Computed values

PET-OMat-S (machine-learned potential) gives tetragonal Mn₂RuGa₃ (P4/mmm, tetragonal) (remark: doubtful: it relaxed to a cell whose proportions differ from the given one's by over 8%) a formation energy of -0.15 eV per atom.

DFT-LDA gives rhombohedral Mn₃Zn (R3̄m, rhombohedral) (remark: doubtful) a formation energy of 0.05 eV per atom.

hybrid DFT (HSE06) gives hexagonal Zr₆AuBi₂ (P6̄2m, hexagonal) a calculated band-gap energy of 0.00 eV.

rVV10 gives triclinic C₈H₇BrO₂ (P1̄, triclinic) (at 2 GPa) (remark: doubtful: the cell isn't fully relaxed) a directionally averaged hole effective mass (harmonic mean) of 2.238 m₀.